1. amorphous In-Ga-Zn-O (In:Ga:Zn = 2:1:2), In atom (neighbours O at 2.03, 2.12, 2.27, 2.34 and 2.53 Å; H at 1.80 Å; nearest metal Ga at 3.08 Å; 1.8 Å from the defect) at an O vacancy with one H 3.5 Å away (charge -1; as H on metal; the missing O was bonded to 2 In and 1 Zn; the metals nearest to the vacant site are In at 1.6 Å, Zn at 1.7 Å, Zn at 1.8 Å, In at 3.6 Å and Zn at 4.0 Å): DFT (r2SCAN) (remark: such values missed their lab check, which had only other elements; a learned potential made the glass; metals trap two of the electrons, and in HSE06 such forms are almost never as stable as charge +1) ¹¹⁵In quadrupole coupling C_Q (eQV_zz/h) -368 MHz, EFG asymmetry parameter η 0.29
2. elementary step AlI3* → AlI2* + I* on NiAl(110) (Al/Ni termination, CO precoverage 8.5 nm⁻²), 0.94 nm² cell: harmonic transition-state theory on optB88-vdW//rev-vdW-DF2 (remark: the same calculation in rev-vdW-DF2 missed its lab check on clean surfaces' barriers; any barrier to entering the layer is left out; may be too fast, as any rise to the separated fragments isn't counted) log10 of the unblocked reaction probability per gas-surface encounter at 300 °C (no blocking by the layer) -5.6
3. monoclinic HfO2 (space group P2_1/c, No. 14), vacancy–C complex (V(O)–C(O)), on the O site with 3 Hf neighbours at a mean 2.08 Å and the O site with 3 Hf neighbours at a mean 2.08 Å, net spin 1 μB at charge +3 and 0 μB at charge +2, in a metastable form at charge +2: hybrid DFT (HSE06) (remark: it has rearranged away from the named sites; one charge is never the lowest (negative U); the host also self-traps holes; such energies were too low in their lab check) vertical transition energy for radiative hole capture, initial charge state +2 1.58 eV, E_abs for hole photoemission to the valence band from q = +3 (vertical) 3.96 eV
4. Al2SbAs (space group P-4m2, No. 115), Li substituting for Al, an ordered alloy: G₀W₀@r²SCAN + r²SCAN+rVV10 relaxation energies (remark: spin-orbit coupling matters here, and is left out; not converged with the cell's size; not checked against measurements) transition level ε(−/2−) measured from the VBM 0.87 eV
5. Ti(CH2)Cl3 + CH4 abstraction channel of the gas-phase Ti(CH3)Cl3 + CH3 reaction: ωB97X-D3(BJ) Hirshfeld stockholder charge on the first product's titanium atom 0.43 e, new C–H bond length in the second product 1.10 angstrom, C–H Mayer bond order in the second product (new bond) 1.00, Hirshfeld (stockholder) charge on the second product's C atom -0.17 e
6. the reaction SiH2Cl2* → SiH2Cl* + Cl* on Si-terminated CoSi2(111) precovered with 1.8 PF3 per nm², 1.12 nm² cell: harmonic transition-state theory on optB88-vdW//rev-vdW-DF2 (remark: the same calculation in rev-vdW-DF2 missed its lab check on clean surfaces' barriers) log10(kf/s⁻¹) at 200 °C 3.4, log10(kf/s⁻¹) at 300 °C 4.9, log10(kf/s⁻¹) at 400 °C 5.9, log10 of the reverse rate coefficient in s⁻¹ per surface site at 300 °C, for unit coverages of the reacting species 1.4, log10 of the unblocked reaction probability per gas-surface encounter at 300 °C (no blocking by the layer) -6.4
7. alpha-Al2O3 (space group R-3c), vanadium (V, which isn't a vacancy) on Al's site, charge -1, spin 3/2, about C3 symmetry, nucleus: Al with 6 O at 1.81 to 1.98 Å, 3.52 Å from the atom with the most spin, mean of 3 alike: r²SCAN on HSE06 geometries ²⁷Al quadrupolar coupling constant -3.62 MHz, ∫(ρ↑ − ρ↓) dV over the atom's Voronoi cell 0.003 electrons
8. BeO (wurtzite), Mg content 41.7% of cation sites, stress-free, one quasi-random Be28Mg20O48 cell, uniform polarization reversal through the layered hexagonal structure: DFT (PBEsol) (remark: the same calculation in r2SCAN+rVV10 missed its lab check; real films switch at far lower fields) intrinsic coercive field for forward switching, from the steepest slope of the energy path 31.5 MV/cm, homogeneous-switching coercive field from the path's steepest slope, backward 37.8 MV/cm
9. grain boundary diffusion of Ru along the Σ5 (210)[001] symmetric tilt grain boundary in fcc Cu: DFT (r2SCAN) (remark: this method missed its lab check) Arrhenius activation energy for diffusion along [001], including any point-defect formation term 1.08 eV, Arrhenius activation energy for diffusion along [1-20], including any point-defect formation term 1.23 eV, activation energy in the easiest direction minus the bulk value -1.32 eV, minimum Qgb plus segregation energy, relative to lattice diffusion -1.40 eV
10. Mo (space group Im-3m, No. 229), ordered Y-for-Mo substitution (1 per 16 Mo sites), neutral Mo15Y cell of symmetry Pm-3m: RPBE average cell edge a reduced to the host unit cell 3.208 angstrom
11. amorphous In-Ga-Zn-O (In:Ga:Zn = 3:1:1), Ga atom (bonded to 4 O at 1.83 to 1.85 Å), defect-free, quenched sample 5: LAK on r²SCAN geometries (remark: such values missed their lab check; a learned potential made the glass) ⁷¹Ga C_Q -7.4 MHz
12. zinc-blende AlAs (space group F-43m, No. 216), arsenic–aluminum divacancy (V(As)–V(Al)), charge 0, atom: Al with 3 As at 2.39 to 2.41 Å, 3.0 Å from the defect: r²SCAN ΔSCF (remark: such values missed their lab check, which had only other elements; one k-point can split like atoms by about 0.3 eV) initial-state contribution to the Al 2p core-level shift relative to the perfect crystal 0.76 eV
13. gaseous MoO(NH2), name: amidooxomolybdenum: binary-encounter-Bethe (BEB) theory on G0W0 levels//ωB97X-D3(BJ) (remark: not checked against measurements) electron-impact ionisation rate coefficient for Maxwellian electrons at kT = 2 eV 5.7e-16 m³/s, electron-impact ionisation rate coefficient for Maxwellian electrons at kT = 3 eV 3.5e-15 m³/s, electron-impact ionisation rate coefficient for Maxwellian electrons at kT = 5 eV 1.8e-14 m³/s, electron-impact ionisation rate coefficient for Maxwellian electrons at kT = 10 eV 7.9e-14 m³/s
14. polar orthorhombic (Pca21) ZrO2 with La on 6.25% of the cation sites and Nb on 6.25% of the cation sites, clamped to the polar phase's (001) plane at 0% biaxial strain, in its own lowest orientation, one quasi-random Zr28La2Nb2O64 cell: HSE06 on r²SCAN+rVV10 geometries (remark: not checked against measurements) energy relative to the polar o-phase (Pca2_1) film 0.0 meV per formula unit
15. amorphous oxide of In and Zn in the atomic ratio 5:1, O atom (bonded to 4 In; 3.45 Å from the defect) at an O vacancy (charge +2; the missing O was bonded to 3 In; nearest metals In at 1.9 Å, In at 2.0 Å, In at 2.2 Å, In at 3.7 Å and In at 3.9 Å): DFT (r2SCAN) (remark: such values missed their lab check; a learned potential made the glass) C_Q(¹⁷O) 2.66 MHz, EFG asymmetry parameter η 0.83
16. the reaction Ni(CH2CHCH2)(Cp)* → Ni(cyclo[CCHCHCHCH])(CH2CHCH2)* + H* on Al-terminated Ni2Al3(10-11): rev-vdW-DF2 (remark: this method puts whole depositions too far uphill; an adsorbate's ring lies on the surface, and has nearly left its metal) ΔrE for separately adsorbed species -2.56 eV
17. NH3-promoted aqueous-phase hydrolysis of the Si-O linkage in the Si(OH)F2-OSi(OH)3 cluster representing SiO2, 3 further explicit waters, etchant at 1 mol/L, associative path: ωB97M-V/SMD//B3LYP-D4 (remark: this method missed its lab check) Gibbs energy of activation at 25 °C taken as the largest increase from the reactants or any preceding minimum 56.7 kJ mol⁻¹, log₁₀(k_TST/s⁻¹) per bond (25 °C, [etchant] = 1 M) 2.9, log_10 of the per-bond second-order Eyring rate constant (M⁻¹ s⁻¹) at 25 °C in the dilute limit 8.5
18. an extra Ge atom in hydrogenated amorphous silicon, with 10% H, mean over cells' lowest sites: HSE06 on r²SCAN geometries (remark: not checked against measurements; a learned potential made the glass; charge or spin leaves the guest in some cells; a charge between them is left out, as it didn't stay on the guest) transition level ε(2+/0) measured from the VBM 0.33 eV
19. thermal atomic layer deposition of Co on Co(0001) with Co[MeC(NMe)2]2 as precursor and (CH3)2NNH2 as co-reactant, doses: 10 Pa for 2 s then 100 Pa for 10 s, with 5 s purges, Me-amd: N,N'-dimethylacetamidinate: a mean-field microkinetic model on RPBE//rev-vdW-DF2 (worse than guessing on published processes) (remark: this model missed its lab check; the model has no sink for the precursor's carbon, so any that stays limits growth; saturation is unsure, as dense layers rebuild the surface; no growth of Co; that may be false, as this functional puts deposition too far uphill) net GPC (Co, 100 °C) 0.00 atoms/nm², net GPC (Co, 200 °C) 0.00 atoms/nm², net GPC (Co, 300 °C) 0.00 atoms/nm², net GPC (Co, 400 °C) 0.00 atoms/nm²
20. surface reaction CH2CCH(CH2)O_ads → CH2CH(O)CCH_ads + H_ads on single-crystal Ir(100): harmonic transition-state theory on r²SCAN+rVV10//rev-vdW-DF2 (remark: the same calculation in rev-vdW-DF2 missed its lab check on barriers) log10(kf/s⁻¹) at 200 °C 12.1, log10(kf/s⁻¹) at 300 °C 12.3, log10(kf/s⁻¹) at 400 °C 12.5, log10 of the reverse rate coefficient in s⁻¹ per surface site at 300 °C, for unit coverages of the reacting species 6.8
21. short-circuited Mo(110)/Hf0.5Zr0.5O2(001)/Mo(110) capacitor with a polar Pca2_1 film, 8 cation planes thick, ordered alloy, bcc Mo strained to fit the film, abrupt single-domain model, polarization counted from cubic fluorite, with 1/6 O added for each outermost cation at its top interface, at the top electrode: RPBE on r²SCAN+rVV10 geometries (remark: the same calculation in r2SCAN+rVV10 missed its lab check; includes any change in the interface's bonding) electron barrier change ΔΦn upon polarization switching (away from the electrode minus toward it) -0.23 eV
22. wurtzite GaN (space group P6_3mc, No. 186), Li–Fe complex (Li(Ga)–Fe(Ga)), charge 0, spin 5/2, about C1 symmetry, nucleus: N with 3 Ga at 1.94 to 1.96 Å and 1 Li at 2.30 Å, 3.84 Å from the atom with the most spin: r²SCAN on HSE06 geometries (remark: the ground state is unsure; may be spin-contaminated) ¹⁴N nuclear quadrupole coupling constant 3.59 MHz, ∫(ρ↑ − ρ↓) dV over the atom's Voronoi cell 0.692 electrons
23. amorphous InGaZnO4 with a low mass density of 5.24 g cm⁻³, O atom (neighbours Ga at 1.83 Å (which has 4 O), Zn at 1.92 Å (3 O), Zn at 2.04 Å (4 O)), defect-free, quenched sample 6, 1 eV broadening, energy scale calibrated to ZnO's measured peak: r²SCAN with half a core hole (remark: such values missed their lab check; a learned potential made the glass) X-ray absorption onset E_onset at the O K edge (0.25 Mb criterion) 532.08 eV, O K-edge XAS centroid (528–548 eV) 539.02 eV, O K-edge XAS peak position (1st of 2 peaks) 534.5 eV, energy position of oxygen K-edge XANES peak 2 of 2 542.0 eV
24. amorphous In-Ga-Zn oxide (In:Ga:Zn = 3:2:1), In atom (bonded to 4 O; 3.83 Å from the defect) at interstitial H (charge -1; as a hydroxyl; nearest metals Ga at 2.3 Å, Ga at 2.6 Å, Zn at 2.6 Å, Ga at 2.7 Å and In at 2.9 Å): LAK on r²SCAN geometries (remark: such values missed their lab check, which had only other elements; a learned potential made the glass; it may ionize in a larger cell; metals trap two of the electrons, and in HSE06 such forms are almost never as stable as charge +1) ¹¹⁵In quadrupole coupling C_Q (eQV_zz/h) -178 MHz
25. w-AlN, Pd substituting for Al, charge -2, spin 1/2, about Cs symmetry, nucleus: N with 4 Al at 1.89 to 1.91 Å, 3.15 Å from the atom with the most spin: PBEsol on HSE06 geometries a_iso(¹⁴N) 9.03 MHz, axial part b of the ¹⁴N hyperfine interaction (A∥ = a_iso + 2b) 1.35 MHz, ¹⁴N nuclear quadrupole coupling constant -0.10 MHz, ∫(ρ↑ − ρ↓) dV over the atom's Voronoi cell 0.030 electrons
26. substitutional yttrium on an tantalum site in a-Ru37Ta37N26, mean over sites: RPBE on r²SCAN geometries (remark: not checked against measurements; a learned potential made the glass; only 2 sites gave a value) substitutional formation energy referenced to bulk Y and bulk Ta -0.03 eV
27. MgSiO3 in the amorphous state, reaction Si-O + HCl → Si-Cl + H-O of one molecule with one Si-O bond, at one 1.6 Å bond picked as typical, with the attacked Si bonded to 4 O, and the leaving O to 1 Si and 2 Mg at angles of 103° and 137° to the bond: r²SCAN+rVV10 (remark: this method missed its lab check on reaction energies; a learned potential made the glass; other bonds change too; the search is unsure in glasses with a metal; the molecule splits at another bond first; counted from a lower form of the glass) G(products) − G(reactants) at 25 °C with each gas at 1 bar 0.93 eV, G(products) − G(reactants) at 400 °C with each gas at 1 bar 1.52 eV, G(products) − G(reactants) at 900 °C with each gas at 1 bar 2.27 eV
28. (Ga, La)-codoped AlN in the rocksalt structure (8.33% and 8.33% of cation sites, respectively), stress-free, one quasi-random Al40Ga4La4N48 cell: r²SCAN+rVV10 (remark: not checked against measurements) unit-cell dimension a 4.210 angstrom
29. In2O3 in the amorphous state, O atom (bonded to 3 In; 3.41 Å from the defect) at interstitial H (charge -1; as H on metal; nearest metals In at 1.7 Å, In at 3.1 Å, In at 3.1 Å, In at 3.2 Å and In at 3.5 Å): HSE06 on r²SCAN geometries (remark: such values missed their lab check; a learned potential made the glass; usually not the lowest form at this charge; includes a lasting rearrangement of the glass) C_Q(¹⁷O) 4.92 MHz
30. the aqueous cleavage of the Si-N bond of Si(NH2)(OH)2-N(SiH3)2 (a cluster model of silicon nitride) by water (helped by NH3), 3 further explicit waters, etchant at 1 mol/L, associative path: PBE0-D3(BJ)/SMD//B3LYP-D4 (remark: this method missed its lab check) Gibbs free energy of the product complex relative to the separated reactants at 25 °C -25.5 kJ mol⁻¹
31. TiSi2 (space group Cmcm, No. 63), Ir substituting for Si, the lowest of the inequivalent sites: DFT (r2SCAN) (remark: not checked against measurements) defect formation energy of dissolved Ir, chemical potentials fixed by bulk Ir and bulk Si -0.60 eV
32. ZrN (space group Fm-3m), interstitial Br, Br takes a site of N and pushes that atom out, under 1 bar each of HBr and H2, if no compound forms: DFT (r2SCAN) (remark: not checked against measurements; the small cell strains the interstitial, raising its energy) log₁₀ solubility of Br (Br/host atomic ratio) at 100 °C -132.7, log₁₀ solubility of Br (Br/host atomic ratio) at 400 °C -75.8, log₁₀ solubility of Br (Br/host atomic ratio) at 800 °C -49.3